- Ag₃Pd [P6₃/mmc], Pt on the Ag site, substituted fraction x = 1/18: DFT (LDA) mean density of states in a window of roughly ±0.4 eV centred on EF 0.350 states/eV per atom
- Al₂Cu₃Y [Cmmm], neutral Y-on-Cu antisite (12-fold site), 36-atom host supercell: DFT (r2SCAN) mean density of states in a window of roughly ±0.4 eV centred on EF 0.370 states/eV per atom
- CaInN, (100) film, about 11 Å thick (on the ordered crystal's own axes), with Ag for the outermost In: DFT-PBEsol mean nearest-neighbour distance 2.128 Å, height difference Δz between the highest and lowest atoms 8.699 Å, distance from a substituent to the closest unsubstituted atom of the slab 2.026 Å
- FePt₂W [P4/mmm], Hf on the W site, substituted fraction x = 1/8: DFT-PBEsol substitution energy E_sub -1.40 eV
- Y3Zn [P4/mmm], Ga substituting for Zn, 1 in 8: DFT-PBEsol substitution energy E_sub -0.57 eV
- AcAsOZn(100) surface [P4/nmm], slab thickness = 8.3 Å: DFT (r2SCAN) CBM depth below vacuum 2.37 eV
- Ga2Al2PSbAs2 [Pm]: GFN1-xTB (tight binding) cell volume per atom 23.5 A^3/atom
- Co₈Ge₅Si₃ [R3], Zn on the Co site (site 4 of 4), substituted fraction x = 1/16: MGGAC mean density of states in a window of roughly ±0.4 eV centred on EF 0.384 states/eV per atom
- rutile-type O₂Ru: hybrid DFT (HSE06) mean density of states in a window of roughly ±0.4 eV centred on EF 0.226 states/eV per atom
- PSSb₂Sc₄ [Cmmm]: LAK calculated band gap Eg 0.00 eV
- Pd2AuAgSn4 [P-3m1], (11-20) surface, 10.4 Å film: DFT-PBEsol mean density of states in a window of roughly ±0.2 eV centred on EF 0.427 states/eV per atom
- Ge₂SeTe [Cm]: hybrid DFT (HSE06) unit cell dimension a 7.518 Å, b-axis lattice constant 4.053 Å, lattice constant c 6.991 Å, density 5.771 g/cm³, mean nearest-neighbour distance 2.674 Å, lattice parameter β (conventional cell) 108.1 °
- IrCo3Si2 [Pmc21]: AM05 mean density of states in a window of roughly ±0.4 eV centred on EF 0.929 states/eV per atom, degree of spin polarisation around EF -16.14 %, highest spin magnetic moment among all atomic sites 0.780 μ_B
- TiIrZnGa [F-43m], (110) surface, 8.6 Å film: hybrid DFT (HSE06) calculated band gap Eg 0.00 eV
- Al₂Ga₂NP₃(112̄0) surface [R3m], slab thickness = 5.5 Å: DFT (r2SCAN) calculated band gap Eg 1.01 eV
- O₃SiZn [R3m]: PBE0 calculated widest gap in the density of states around EF 4.769 eV, calculated occupied-unoccupied gap 4.769 eV
- Cs4CaF5 [I4/m]: SevenNet-l3i5 (machine-learned potential) cell volume per atom 29.7 A^3/atom
- TaTe₄ [P4/mcc], Nb on the Ta site, substituted fraction x = 1/8: DFT (r2SCAN) unit cell dimension a 6.626 Å, lattice constant c 6.927 Å, mean distance between the dopant and its 8 nearest neighbours 2.903 Å, relative change in volume per atom 0.008 %
- AgCu₂Se₄V [P4̄2m], neutral Ag vacancy, 32-atom supercell, referenced to the pure elements: hybrid DFT (HSE06) (remark: doubtful: it includes the strain energy of another functional's geometry) formation energy 1.09 eV
- AgAuN₂O₆ [P2]: mBJ (remark: doubtful) electron effective mass m* 2.92 m_e
- As₂In₂Mg, thin (101̄0)-oriented layer, about 10 Å thick, orientation given in the ordered crystal's axes, with thallium in place of the outermost indium: DFT (r2SCAN) work function φ 4.44 eV
- Pb₃S₄SeSn₂ [I4mm], Sb on the Sn site (next to 2 S and 4 Se), substituted fraction x = 1/10: OFR2 calculated occupied-unoccupied gap 0.000 eV
- MgPd₄Pt(010) surface [Cmmm], slab thickness = 11.6 Å: SOGGA work function φ 5.01 eV
- Cu2SiS2Se [Imm2], (010) surface, 11.0 Å film: hybrid DFT (HSE06) mean nearest-neighbour distance 2.187 Å, film thickness (nucleus to nucleus) 9.270 Å, shortest interatomic distance 2.073 Å